Calculated properties

AlN(10-10), with one NH2 on each top Al and one H on each top N, band of the symmetric N-H stretch of weakly hydrogen-bonded NH2 bonded to Al and Hf (one mode per cell) at the reacting site after the step N-H* + Hf(NEtMe)4 → N-Hf(NEtMe)3* + HNEtMe, 0.9 nm² cell by rev-vdW-DF2 (remark: the product may have lower forms) → harmonic vibrational wavenumber ν̃ 3259 cm^-1
amorphous Si3N4 with surface concentrations [F] = 4.3 nm⁻² and [NH] = 4.3 nm⁻², etch step (*N)SiF3 + HF(g) + NH3(g) → *NH + NH3(g) + SiF4(g) (HF breaking the last Si-N back bond, with NH3 as the proton's relay; once the site has reacted with 2 HF), at the Si that starts bonded to F at 1.57, F at 1.58, F at 1.58 and N at 1.67 Å, whose 1.67 Å bond breaks, 1.16 nm² cell by rev-vdW-DF2//r2SCAN+rVV10 (remark: r2SCAN+rVV10 missed its lab check on barriers; its edge-sharing tetrahedra may be unusually reactive; one patch of a glass that a learned potential made; one site of one small amorphous model; the surface is metastable, as it has a lower form) → activation energy E_a with respect to the adsorbed reactant state 0.63 eV, E_TS (relative to separated reactants) -0.69 eV, energy barrier for the back reaction from the adsorbed product complex 0.35 eV, effective barrier (largest energy rise from an earlier to a later state along the pathway, including desorption) 0.87 eV
WN in Pm-3m, Zn_N by RPBE on r2SCAN geometries (remark: not checked against measurements) → solution energy of Zn relative to bulk Zn and N2 2.99 eV
cyclo[CH(O)CHCHCHCHCH]* → cyclo[CCHCH(O)CHCHCH]* + H* on Mo(321) by RPBE//rev-vdW-DF2 → activation barrier relative to the adsorbed reactant 1.43 eV
amorphous Al2O3 on amorphous InGaZnO4, O atom (bonded to 1 Si at 1.63 Å, 1 Al at 2.03 Å and 1 Ga at 2.03 Å; bonded to the added Si; 0.9 Å into the amorphous InGaZnO4 from the interface) at Si on Ga's site with added H (charge +2; 2.2 Å into the amorphous InGaZnO4 from the interface) in a stack by PBEsol ΔSCF on HSE06 geometries (remark: atoms' shifts narrowly missed their lab check; one small model of the interface; includes a wider rearrangement of the stack) → O 1s binding energy shift relative to the average inside the defect-free amorphous InGaZnO4 1.27 eV, initial-state (IS) core-level shift ΔE_IS of O 1s, with the mean binding energy inside the defect-free amorphous InGaZnO4 taken as zero 0.29 eV, O 1s binding energy shift arising from final-state effects, relative to the average line inside the amorphous InGaZnO4 in the absence of the defect 0.98 eV
HBr adsorbed at the hydroxylated (001) surface of anatase TiO2, with a terminal OH density of 4.7 nm⁻², coverage 0.78 per nm², reacted: split into Br (unbound) and H (on O), 1 Br-H bond opened by rev-vdW-DF2//r2SCAN+rVV10 (remark: not checked against measurements; the real surface's reconstruction is left out; other products may be lower) → ΔE_ads, reactive, from the gas phase (exothermic < 0) -0.55 eV
initially bare amorphous InGaZnO4, after adsorbing 6.9 H per nm², removal of one surface atom as H2O(g), 1.16 nm² cell by rev-vdW-DF2//r2SCAN+rVV10 (remark: not checked against measurements; a rebuilt layer, which a real surface needn't reach; an upper bound; one patch of a glass that a learned potential made) → removal energy at the easiest site found, with any ligands taken from the surface 0.84 eV
Re_Mo in free-standing monolayer 2H-MoS2 under 2% biaxial tensile strain by HSE06 hybrid DFT (remark: depends on the cell's size; such values missed their lab check) → (+1/0) level relative to the valence band maximum 1.17 eV, (+1/0) level's depth below the conduction band minimum 0.58 eV, position of the +1/0 defect transition level relative to E_vac -5.11 eV
Cr5B3 in I4/mcm, r2SCAN structure by LAK → average Fermi velocity 3.41 ×10⁵ m/s
the reaction SiH4* + I* → SiH3* + HI* on Si-terminated TaSi2(10-12) by r2SCAN+rVV10//rev-vdW-DF2 (remark: the same calculation in rev-vdW-DF2 missed its lab check; the surface itself rearranges; the barrier may be far too high, as the path may not begin at the reactant's lowest pose) → E_act vs. separately adsorbed reactants 1.77 eV
Ga-doped SrHfO3 perovskite with 1 Ga on Hf sites and 1 interstitial hydrogen per 8 f.u., lowest arrangement found, stress-free, space group P1 by r2SCAN+rVV10 (remark: not checked against measurements) → O character of the VBM 0.94, proportion of the conduction band edge derived from hafnium states 0.84, proportion of the conduction band edge derived from strontium states 0.10, proportion of the conduction band edge derived from oxygen states 0.07
hydroxylated bixbyite In2O3(111), with 3.4 bridging OH per nm², after replacing 2.3 OH per nm² by Cl, removal of one surface atom as InCl3(g), 1.78 nm² cell by r2SCAN+rVV10 (remark: not checked against measurements; an upper bound) → removal energy at the easiest site found, with any ligands taken from the surface 8.65 eV
gaseous tris(diethylamido)aluminium (Al(NEt2)3), Al atom (bonded to 3 N), isolated molecule by r2SCAN on r2SCAN+rVV10 geometries → Bader effective charge of aluminum in the ground state 2.35 e, Bader charge of Al with the core hole (hole charge included) 2.56 e
amorphous In-Ga-Zn oxide (In:Ga:Zn = 1:4:1), O atom (bonded to 2 Ga and 1 Zn at 1.79 to 1.95 Å), defect-free, quenched sample 2 by HSE06 on r2SCAN geometries (remark: such values missed their lab check; a learned potential made the glass) → oxygen-17 quadrupolar coupling C_Q 4.88 MHz
hydroxylated (-111) surface of monoclinic HfO2 with 2.3 terminal and 2.3 bridging OH groups per nm², C atom (bonded to O and Co, and to O of the surface) of intact adsorbed CoCp(CO)2, coverage 0.76 per nm² by r2SCAN ΔSCF on r2SCAN+rVV10 geometries (remark: not checked against measurements; a bond of the surface opens) → initial-state part of the C 1s shift (relative to C bonded to O and Co in gaseous CoCp(CO)2) 1.17 eV
CO adsorbed at the bare (100) face of cubic TaN, distorted, coverage 0.65 per nm², reacted: CNO (with N from the surface, on Ta) by vdW-DF2 (remark: the same calculation in r2SCAN+rVV10 missed its lab check; the thin slab distorts; the surface is metastable, as it has a lower form; other products may be lower) → ΔE_ads, reactive, from the gas phase (exothermic < 0) -1.68 eV
hydroxylated α-cristobalite SiO2(101) with 4.9 single silanols per nm², reaction O-ZrCl3* + H2O → O-ZrCl2(OH)* + HCl (co-reactant's ligand exchange; following O-H* + ZrCl4 → O-ZrCl3* + HCl; the grafted Zr is bonded to one O and one OH of the surface), 1.63 nm² cell by RPBE//r2SCAN+rVV10 (remark: not checked against measurements) → E_ads of the unreacted molecule (negative = bound) -0.49 eV, reaction energy with both reactants and products at infinite separation 0.18 eV, energy of the adsorbed products relative to the separated reactants, before desorption 0.36 eV, ΔE_des of the gaseous product -0.18 eV
gas-phase reaction GaH2(iBu) → GaH2 + iBu by a collision-limit estimate on r2SCAN-D4//PBE0-D3(BJ) (remark: not checked against measurements) → log10(k∞,max/s⁻¹) at 200 °C -11.5, log10(k∞,max/s⁻¹) at 300 °C -6.2, log10(k∞,max/s⁻¹) at 400 °C -2.5
reaction Zr(CH3NCH2)(N(CH3)2)* → Zr(N(CH3)2)* + CH3NCH2* on Si-terminated ZrSi2(021) (axes c < a < b) by RPBE//rev-vdW-DF2 (remark: this method puts whole depositions too far uphill) → ΔE_rxn (species adsorbed separately) -0.06 eV
non-crystalline Al2O3 with 7.2 surface OH groups per square nanometer, reaction O-H* + MoO2Cl2 → O-MoO2Cl* + HCl at a full inhibitor layer of hexamethyldisilazane (bound by SiMe3(NHSiMe3) + H* → SiC3H9* + SiC3H11N; 2.7 per nm²), 1.11 nm² cell, gas at 10 Pa by transition-state theory on r2SCAN+rVV10 (remark: not checked against measurements; from a constrained structure, not a true saddle; one patch of a glass that a learned potential made; the products lie above the transition state; the slab has a lower form; with estimated vibrations) → k_B T² d ln k/dT for the reaction from the adsorbed state at 400 °C 0.49 eV, log₁₀ of the Arrhenius prefactor for the surface reaction starting from the adsorbed state, in s⁻¹, at 400 °C 13.2, common logarithm of the forward reaction rate coefficient (per second, from the adsorbed state) at 400 °C 9.5, log10 of the reaction probability per surface collision at 400 °C -4.4
Si–O cleavage reaction Si(OH)3–OGa(OH)2(H2O) + F⁻ in water (gallium silicate cluster model), 3 further explicit waters, etchant at 1 mol/L, associative path by r2SCAN-D4/SMD//B3LYP-D4 (remark: this method missed its lab check; a lower path may exist; the metal has fewer neighbors than in many solids, so may react far more easily than its film; the metal may hold too few waters; forms with a further bridge, which can be much lower, were left out) → Gibbs energy of activation at 25 °C taken as the largest increase from the reactants or any preceding minimum 72.8 kJ mol⁻¹, log10 k (Eyring, per bond, k in s⁻¹, 25 °C, 1 M etchant) 0.0
Si at the Σ5 (210)[001] symmetric tilt grain boundary in fcc Ir, substituting for Ir, 6.05 solute atoms per nm² by r2SCAN + Landauer transport (remark: this method missed its lab check on pure metals' clean boundaries; the solute changed the boundary's structure; may not be converged) → solute contribution to the specific grain boundary resistance 0.488 fΩ m², areal resistance 0.944 fΩ m², average reflection probability R 65.9 %, Landauer conductance per unit cross-sectional area 0.6987 ×10¹⁵ S/m²
short-circuited CoSi2(001)/AlN(0001)/CoSi2(001) capacitor with a wurtzite film and Si-terminated electrodes, 8 cation planes thick, fluorite-type CoSi2 strained to fit the film, abrupt single-domain model by PBEsol on r2SCAN+rVV10 geometries (remark: the same calculation in HSE06 missed its lab check; an electrode reconstructed) → Φ_n (P pointing away from the interface) 1.15 eV, E_C − E_F at the interface that the polarisation points towards 2.21 eV, p-type SBH (polarization away from the interface) 3.10 eV, hole Schottky barrier height with polarization pointing toward the interface 2.03 eV
gas-phase reaction Al(EtCp)I2 → Al(cyclo[C(CH2)CHCHCHCH])I2 + CH3 by PBE0-D3(BJ) (remark: not checked against measurements) → ΔH_rxn at 298 K 323.9 kJ mol⁻¹, reaction entropy change, ΔS_r, at 298 K and 1 bar 169 J/(mol K)